{"formula": "InGaZnO4 in the amorphous state", "case": "O atom (neighbours Ga at 1.93 Å (which has 4 O), In at 2.16 Å (5 O), In at 2.17 Å (6 O), In at 2.34 Å (6 O); 2.5 Å from the defect) at an O vacancy (charge 0; the missing O was bonded to 3 In and 1 Ga; nearest metals In at 1.8 Å, In at 2.0 Å, In at 2.2 Å, Ga at 2.4 Å and Ga at 3.3 Å)", "xc": "r²SCAN ΔSCF", "remark": "not checked against measurements; a learned potential made the glass", "XPS chemical shift ΔE_b of the O 1s level relative to its mean in the defect-free film [eV]": 0.10}
{"formula": "bare anatase TiO2(101)", "case": "O atom (bonded to C, and to Ti of the surface) of intact adsorbed HCOOH, coverage 0.86 per nm²", "xc": "HSE06 ΔSCF on r²SCAN+rVV10 geometries", "remark": "not checked against measurements", "ΔBE(O 1s) vs. O bonded to C in HCOOH(g) [eV]": -0.55}
{"formula": "In-Ga-Zn oxide (amorphous, 3:1:1 metal atomic ratio)", "case": "O atom (neighbours Zn at 1.99 Å (which has 3 O), In at 2.07 Å (6 O), In at 2.19 Å (6 O), In at 2.47 Å (7 O); 2.87 Å from the defect) at interstitial H (charge -1; as H on metal; nearest metals Zn at 1.6 Å, Zn at 1.7 Å, In at 2.6 Å, In at 2.7 Å and In at 3.5 Å)", "xc": "LAK ΔSCF on r²SCAN geometries", "remark": "not checked against measurements; a learned potential made the glass; usually not the lowest form at this charge; includes a lasting rearrangement of the glass; without the cell's charged background, about 0.2 eV higher per unit of positive charge", "XPS chemical shift ΔE_b of the O 1s level relative to its mean in the defect-free film [eV]": -0.60}
{"formula": "low-cristobalite SiO2 (101) facet terminated by single silanols at 4.9/nm²", "case": "O atom (in C9H17HfN2O3; bonded to 2 O) of the adsorbed product of the step O-Hf(C5H5)(NMe2)2* + O3 → O-Hf(C5H5)(NMe2)(NMeCH2-OOOH)* (earlier: HfCp(NMe2)3 binds at O-H and loses NMe2 as HNMe2), at a coverage of 0.61/nm²", "xc": "HSE06 ΔSCF on r²SCAN+rVV10 geometries", "remark": "not checked against measurements; the product may have lower forms; less sure, as electrons probably drifted into a level that the hole pulls down", "core-level O 1s binding-energy shift (relative to O bonded to 2 O in gaseous O3) [eV]": -6.66}
{"formula": "bare C54-TiSi2(001)", "case": "O atom (bonded to Si and Ti of the surface) of reacted N2O (split into N2 (on Ti) and O (on Si and Ti)), coverage 0.64 per nm²", "xc": "r²SCAN ΔSCF on r²SCAN+rVV10 geometries", "remark": "not checked against measurements; the thin slab distorts; the surface is metastable, as it has a lower form; other products may be lower", "O 1s binding energy shift relative to O bonded to N in gas-phase N2O (work function of the adsorbate-free surface added) [eV]": -8.17, "initial-state contribution to the oxygen 1s chemical shift from oxygen bonded to nitrogen in N2O vapour, corrected by adding the adsorbate-free substrate's work function [eV]": -3.42, "electronic relaxation part of the work-function-corrected oxygen 1s XPS shift vs. O attached to N in N2O vapour (Φ of the adsorbate-free surface added) [eV]": -4.75}
{"formula": "amorphous indium-gallium oxide (3:1 In:Ga)", "case": "O atom (neighbours In at 2.04 Å (which has 4 O), In at 2.07 Å (5 O), In at 2.07 Å (5 O); 2.55 Å from the defect) at an O vacancy holding one H (charge +1; as H on metal; the missing O was bonded to 2 In and 1 Ga; nearest metals Ga at 1.8 Å, In at 2.6 Å, In at 2.6 Å, Ga at 2.9 Å and In at 3.6 Å)", "xc": "r²SCAN ΔSCF", "remark": "not checked against measurements; a learned potential made the glass; without the cell's charged background, about 0.2 eV higher per unit of positive charge", "XPS chemical shift ΔE_b of the O 1s level relative to its mean in the defect-free film [eV]": 0.13}
{"formula": "Al2O3 film on the Al0.25Ga0.75N(0001) substrate", "case": "O atom (bonded to 3 Al at 1.72 to 1.93 Å; 3.0 Å from the defect's centre; 5.4 Å into the amorphous Al2O3 from the interface at the Ga face (0001) of Al0.25Ga0.75N) at an O vacancy (charge +2; 4.8 Å into the amorphous Al2O3 from the interface at the Ga face (0001) of Al0.25Ga0.75N) in a stack", "xc": "PBEsol ΔSCF on HSE06 geometries", "remark": "atoms' shifts narrowly missed their lab check; one small model of the interface; the glass has partly ordered; includes a wider rearrangement of the stack", "O 1s core-level shift (CLS) referenced to the same atom in the defect-free cell [eV]": 1.24, "initial-state O 1s binding energy shift relative to the same atom in the defect-free structure [eV]": 1.17, "final-state contribution to the O 1s core-level shift relative to the same atom without the defect [eV]": 0.07}
{"formula": "bare TiN (100) substrate", "case": "O atom (bonded to H and C, and to Ti of the surface) of intact adsorbed tBuCOOH, at a coverage of 0.86/nm²", "xc": "RPBE ΔSCF on r²SCAN+rVV10 geometries", "remark": "not checked against measurements; at best metastable, as a reacted form is lower", "core-level O 1s binding-energy shift (relative to O bonded to H and C in gaseous tBuCOOH, after adding the adsorbate-free surface's work function) [eV]": -4.01}
{"formula": "amorphous indium-gallium oxide (1:1 In:Ga)", "case": "O atom (neighbours Ga at 1.83 Å (which has 5 O), In at 2.05 Å (5 O), In at 2.12 Å (5 O)), no defects, quench #4", "xc": "LAK ΔSCF on r²SCAN geometries", "remark": "not checked against measurements; a learned potential made the glass", "XPS chemical shift ΔE_b of the O 1s level relative to its mean in the defect-free film [eV]": -0.33}
{"formula": "In-Ga-Zn oxide (amorphous, 1:3:6 metal atomic ratio)", "case": "O atom (of a hydroxyl; neighbours Ga at 1.91 Å (which has 5 O), In at 2.23 Å (6 O), Zn at 2.24 Å (6 O); H at 0.994 Å; 0.99 Å from the defect) at interstitial H (charge +1; as a hydroxyl; nearest metals Ga at 2.3 Å, Zn at 2.5 Å, In at 2.6 Å, In at 2.9 Å and Ga at 2.9 Å)", "xc": "r²SCAN ΔSCF", "remark": "a learned potential made the glass; without the cell's charged background, about 0.2 eV higher per unit of positive charge", "XPS chemical shift ΔE_b of the O 1s level relative to its mean in the defect-free film [eV]": 1.09}
{"formula": "Al2O3 on Ge(001)", "case": "O atom (bonded to 2 Ge at 1.81 to 1.84 Å and 1 Al at 2.07 Å; at the interface) in a stack", "xc": "PBEsol ΔSCF on HSE06 geometries", "remark": "atoms' shifts narrowly missed their lab check; one small model of the interface", "ΔE_B(O 1s) referenced to the average line position inside the a-Al2O3 layer [eV]": -0.02, "initial-state O 1s core-level shift with respect to the average line position inside the a-Al2O3 [eV]": 1.29, "final-state contribution to the O 1s core-level shift relative to the mean line inside the amorphous Al2O3 [eV]": -1.31}
{"formula": "clean Rh(111) surface", "case": "O atom (bonded to C and Al, and to Rh of the surface) of intact adsorbed AlMe2(OiPr), at a coverage of 1.01/nm²", "xc": "PBEsol ΔSCF on r²SCAN+rVV10 geometries", "remark": "not checked against measurements; partly dissociated, with a bond stretched by over 18%; at best metastable, as a reacted form is lower", "core-level O 1s binding-energy shift (relative to O bonded to C and Al in gaseous AlMe2(OiPr), after adding the adsorbate-free surface's work function) [eV]": -0.51}
{"formula": "In-Ga-Zn oxide (amorphous, 3:1:2 metal atomic ratio)", "case": "O atom (neighbours Zn at 1.98 Å (which has 5 O), In at 2.06 Å (5 O), In at 2.18 Å (5 O); 3.78 Å from the defect) at an O vacancy holding one H (charge -1; as H on metal; the missing O was bonded to 3 In; nearest metals In at 1.5 Å, In at 2.2 Å, Ga at 2.5 Å, In at 2.7 Å and In at 3.5 Å)", "xc": "LAK ΔSCF on r²SCAN geometries", "remark": "not checked against measurements; a learned potential made the glass; it may ionize in a larger cell; metals trap two of the electrons, and in HSE06 such forms are almost never as stable as charge +1; includes a lasting rearrangement of the glass; without the cell's charged background, about 0.2 eV higher per unit of positive charge", "XPS chemical shift ΔE_b of the O 1s level relative to its mean in the defect-free film [eV]": -0.92}
{"formula": "HfZrO4", "sg": "Pc", "case": "O_i defect, polar orthorhombic phase, Hf and Zr in alternate (001) planes, charge 0, on the O site with 2 Zr at 2.04 to 2.16 Å and 1 Hf at 2.13 Å, atom: O with 1 O at 1.46 Å, 2 Hf at 2.09 to 2.74 Å and 2 Zr at 2.17 to 2.84 Å, part of the defect", "xc": "HSE06 ΔSCF on r²SCAN geometries", "remark": "such values missed their lab check", "O 1s XPS chemical shift vs. the mean of all oxygen sites in the defect-free crystal [eV]": 2.23}
{"formula": "amorphous Al2O3 between W(110) electrodes with 6.2 more O per nm²", "case": "O atom (bonded to 3 Al at 1.78 to 1.91 Å; 3.7 Å into the amorphous Al2O3 from the electrode's outer plane) in a stack", "xc": "r²SCAN ΔSCF", "remark": "atoms' shifts narrowly missed their lab check; one small model of the interface; the stack has a lower, rebuilt form; the shift's zero is unsure by a few tenths of an eV", "O 1s binding energy shift relative to the average in amorphous Al2O3 at 3 to 5.5 Å from the metal [eV]": -0.47}
{"formula": "rutile GeO2", "case": "V_Ge-H_i complex, charge -3, atom: O with 2 Ge at 1.76 Å, 2.0 Å from the defect", "xc": "r²SCAN ΔSCF", "remark": "such values missed their lab check", "O 1s core-level shift relative to the perfect crystal [eV]": -2.59, "initial-state contribution to the O 1s core-level shift relative to the perfect crystal [eV]": -2.79, "ΔE_B(O 1s) due to final-state effects (vs. the pristine host) [eV]": 0.20}